DFT results

Q: What does HSE06 hybrid DFT give for the oxygen-arsenic pair (O<sub>i</sub>–As<sub>Si</sub>) in c-Si?
A: The association energy (Fermi level at the valence band maximum, energy released on pairing) is 0.15 eV, the association energy (Fermi level in the middle of the gap, energy released on pairing) is 0.15 eV, the association energy (Fermi level at the conduction band minimum, energy released on pairing) is 0.15 eV and the association energy (neutral defects, energy released on pairing) is 0.15 eV.

Q: What does r2SCAN meta-GGA give for the tin-carbon pair (SnHf–CO) in monoclinic HfO<sub>2</sub> (space group P2<sub>1</sub>/c, #14) (remark: some electrons of C_O–Sn_Hf(-4) may be the host's own)?
A: The association energy ((C<sub>O</sub>–Sn<sub>Hf</sub>)<sup>4-</sup> from C<sub>O</sub><sup>2-</sup> + Sn<sub>Hf</sub><sup>2-</sup>, energy released on pairing) is -1.05 eV.

Task: estimate the r2SCAN meta-GGA result for the tin-iron pair (SnGa–FeGa) in beta-Ga<sub>2</sub>O<sub>3</sub> (space group C2/m, #12).
Answer: association energy ((Fe<sub>Ga</sub>–Sn<sub>Ga</sub>)<sup>+</sup> from Fe<sub>Ga</sub><sup>0</sup> + Sn<sub>Ga</sub><sup>+</sup>, energy released on pairing) 0.04 eV and association energy ((Fe<sub>Ga</sub>–Sn<sub>Ga</sub>)<sup>0</sup> from Fe<sub>Ga</sub><sup>-</sup> + Sn<sub>Ga</sub><sup>+</sup>, energy released on pairing) 0.44 eV

Q: What does HSE06 hybrid DFT give for Al on Si's site next to a vacancy of Si in 3C-SiC (space group F-43m) (remark: Al_Si–v_Si(0) can rearrange into a lower defect; Al_Si–v_Si can rearrange into a lower defect; Al_Si(0) may not be converged; v_Si can rearrange into a lower defect)?
A: The association energy ((Al<sub>Si</sub>–V<sub>Si</sub>)<sup>0</sup> from Al<sub>Si</sub><sup>0</sup> + V<sub>Si</sub><sup>0</sup>, energy released on pairing) is 0.34 eV.

Q: What does HSE06 hybrid DFT give for the vacancy-tungsten pair (VGa–WIn) in InGaZnO<sub>4</sub> (space group P2/m, #10) (ordered arrangement of the alloy atoms) (remark: W_In–v_Ga can rearrange into a lower defect; v_Ga can rearrange into a lower defect)?
A: The association energy (Fermi level at the conduction band minimum, energy released on pairing) is 1.85 eV.

Q: What does HSE06 hybrid DFT give for the chlorine-calcium pair (ClO–CaZr) in monoclinic ZrO<sub>2</sub> (space group P2<sub>1</sub>/c, #14)?
A: The association energy ((Ca<sub>Zr</sub>–Cl<sub>O</sub>)<sup>-</sup> from Ca<sub>Zr</sub><sup>2-</sup> + Cl<sub>O</sub><sup>+</sup>, energy released on pairing) is 0.95 eV and the association energy ((Ca<sub>Zr</sub>–Cl<sub>O</sub>)<sup>2-</sup> from Ca<sub>Zr</sub><sup>2-</sup> + Cl<sub>O</sub><sup>0</sup>, energy released on pairing) is 0.75 eV.

Task: estimate the HSE06 hybrid DFT result for the vacancy-lanthanum pair (VO–LaHf) in ordered Hf<sub>0.5</sub>Zr<sub>0.5</sub>O<sub>2</sub> (space group Pc, #7) (ordered arrangement of the alloy atoms).
Answer: association energy ((La<sub>Hf</sub>–V<sub>O</sub>)<sup>2+</sup> from La<sub>Hf</sub><sup>0</sup> + V<sub>O</sub><sup>2+</sup>, energy released on pairing) 0.90 eV, association energy ((La<sub>Hf</sub>–V<sub>O</sub>)<sup>+</sup> from La<sub>Hf</sub><sup>-</sup> + V<sub>O</sub><sup>2+</sup>, energy released on pairing) 1.17 eV, association energy ((La<sub>Hf</sub>–V<sub>O</sub>)<sup>0</sup> from La<sub>Hf</sub><sup>-</sup> + V<sub>O</sub><sup>+</sup>, energy released on pairing) 1.00 eV, association energy ((La<sub>Hf</sub>–V<sub>O</sub>)<sup>-</sup> from La<sub>Hf</sub><sup>-</sup> + V<sub>O</sub><sup>0</sup>, energy released on pairing) 0.33 eV, association energy ((La<sub>Hf</sub>–V<sub>O</sub>)<sup>2-</sup> from La<sub>Hf</sub><sup>-</sup> + V<sub>O</sub><sup>-</sup>, energy released on pairing) 0.25 eV and association energy ((La<sub>Hf</sub>–V<sub>O</sub>)<sup>3-</sup> from La<sub>Hf</sub><sup>-</sup> + V<sub>O</sub><sup>2-</sup>, energy released on pairing) 0.33 eV

Task: estimate the PBE0 result for the carbon-carbon pair (CSi–CSi) in low quartz (SiO<sub>2</sub>) (remark: C_Si–C_Si(0) may not be converged).
Answer: association energy ((C<sub>Si</sub>–C<sub>Si</sub>)<sup>0</sup> from C<sub>Si</sub><sup>0</sup> + C<sub>Si</sub><sup>0</sup>, energy released on pairing) -0.57 eV

Task: estimate the PBE0 result for the hafnium-germanium pair (HfAl–GeAl) in w-AlN.
Answer: association energy ((Ge<sub>Al</sub>–Hf<sub>Al</sub>)<sup>2+</sup> from Ge<sub>Al</sub><sup>+</sup> + Hf<sub>Al</sub><sup>+</sup>, energy released on pairing) -0.56 eV, association energy ((Ge<sub>Al</sub>–Hf<sub>Al</sub>)<sup>0</sup> from Ge<sub>Al</sub><sup>-</sup> + Hf<sub>Al</sub><sup>+</sup>, energy released on pairing) 1.16 eV, association energy ((Ge<sub>Al</sub>–Hf<sub>Al</sub>)<sup>-</sup> from Ge<sub>Al</sub><sup>-</sup> + Hf<sub>Al</sub><sup>0</sup>, energy released on pairing) 1.37 eV and association energy ((Ge<sub>Al</sub>–Hf<sub>Al</sub>)<sup>2-</sup> from Ge<sub>Al</sub><sup>-</sup> + Hf<sub>Al</sub><sup>-</sup>, energy released on pairing) 1.46 eV

Task: estimate the HSE06 hybrid DFT result for the vacancy-sodium pair (VZn–NaZn) in zinc-blende ZnS (space group F-43m, #216) (remark: the host may rearrange around Na_Zn–v_Zn(0); Na_Zn–v_Zn can rearrange into a lower defect).
Answer: association energy (neutral defects, energy released on pairing) 1.36 eV

Task: estimate the HSE06 hybrid DFT result for the hydrogen-beryllium pair (H<sub>i</sub>–Be<sub>B</sub>) in cubic BAs (space group F-43m, #216).
Answer: association energy (Fermi level at the valence band maximum, energy released on pairing) 1.02 eV, association energy (Fermi level in the middle of the gap, energy released on pairing) 0.74 eV, association energy (Fermi level at the conduction band minimum, energy released on pairing) -0.36 eV and association energy (neutral defects, energy released on pairing) 1.66 eV

Q: What does r2SCAN meta-GGA give for a vacancy of Ge next to interstitial H in rutile GeO2 (space group P42/mnm) (remark: v_Ge–H_i can rearrange into a lower defect; v_Ge can rearrange into a lower defect)?
A: The association energy ((V<sub>Ge</sub>–H<sub>i</sub>)<sup>2-</sup> from V<sub>Ge</sub><sup>3-</sup> + H<sub>i</sub><sup>+</sup>, energy released on pairing) is 3.10 eV.